RPA@r2SCAN gives cubic SnInSb [F-43m] an enthalpy of formation of 0.26 eV per atom.